Computed values

cesium silver telluride CsAg3Te2 (C2/m, No. 12); r2SCAN+rVV10; theoretical density: 6.70 g/cm³; energy relative to competing phases: -22 meV per atom; E_coh: 3.03 eV per atom
titanium vanadium carbide Ti2V3C4 (C2/m, No. 12); DFT-LDA; volume: 9.8 A^3/atom
scandium cobalt boride Sc2Co5B4 (Pbam, No. 55); r²SCAN; highest magnetic moment on any atom: 1.20 μB; magnetic polarization J: 0.43 T; abs(P(E_F)): 22 %; energetic preference for ferromagnetism over the lowest-lying alternative ordering: 32 meV per magnetic atom
Ga2AlAsSe3 (Cm, No. 8), (20-1)-oriented surface; r²SCAN; γ_surf: 0.52 J/m²
CuHgSe2 (I-42d); HSE06+D3; calculated bandgap: 0.00 eV
niobium carbide Nb3C2 (R-3m, No. 166); r²SCAN; mean specific surface energy of the Wulff polyhedron: 2.146 J/m²; percentage area of the main crystallographic form in the equilibrium habit: 83 %; Wulff shape flatness: 1.04; elongation of the Wulff shape: 1; sphericity (Wulff construction): 0.85; formation energy at a particle size of 5 nm: -0.390 eV per atom
La2Al17 intermetallic (R-3m, No. 166); r2SCAN+rVV10; net spin moment: 0.00 μ_B/atom
praseodymium gold germanide PrAuGe (P6_3mc, No. 186); r²SCAN; shear modulus: 44 GPa; modulus of elasticity: 114 GPa
WCo7 intermetallic (P-6m2, No. 187); r²SCAN; volume: 11.1 A^3/atom
potassium copper telluride KCu3Te2 (C2/m, No. 12); HSE; calculated bandgap: 1.12 eV
potassium chromium oxide K2Cr2O7 (C2/c, No. 15); r²SCAN; shear modulus: 11 GPa; modulus of elasticity: 29 GPa
K2MnCl2F4 (I4/mmm, No. 139); r2SCAN+U+rVV10; volume: 20.5 A^3/atom
GaSiTe (R-3m, No. 166); r²SCAN; bulk modulus: 25 GPa
titanium niobium aluminum carbide Ti3NbAl2C2 (P3m1, No. 156); DFT-LDA; formation energy: -0.73 eV per atom
magnesium cadmium telluride MgCd4Te5 (I-4m2, No. 119); r²SCAN; calculated bandgap: 1.46 eV
lanthanum molybdenum oxide LaMoO5 (P2_1/c, No. 14), (102)-oriented surface; r²SCAN; γ_surf: 0.52 J/m²
K2ZnSiO4 (Pca2_1, No. 29), (100)-oriented surface; r²SCAN; γ_surf: 0.78 J/m²
Sm5Ir3 intermetallic (P4/ncc, No. 130), neutral v_Ir, Ir-rich; r²SCAN; formation enthalpy: 2.07 eV
bismuth oxide BiO2 (C2/c, No. 15), (100)-oriented surface, atoms: as cut, against: InP; r2SCAN+rVV10; depth of the valence band maximum below the vacuum level in semilocal DFT: 3.62 eV; χ (semilocal DFT): 2.26 eV
magnesium molybdenum oxide Mg3MoO6 (R3, No. 146); HSE; calculated minimum vertical gap between the valence and conduction bands: 4.16 eV; calculated fundamental gap including spin–orbit effects: 3.97 eV; theoretical density: 4.21 g/cm³; energy relative to competing phases: 64 meV per atom
BaNi2Sn2 intermetallic (C2/m, No. 12); r²SCAN; formation energy: -0.41 eV per atom
yttrium tin selenide Y2SnSe (Cmcm, No. 63); r²SCAN; calculated bandgap: 0.00 eV
NiGeSb (P21/c), (100) surface; r²SCAN; r2SCAN E_ads(H2O, molecular): -0.21 eV
hafnium molybdenum nitride HfMoN2 (Pnma, No. 62), (102)-oriented surface; r²SCAN; γ_surf: 2.15 J/m²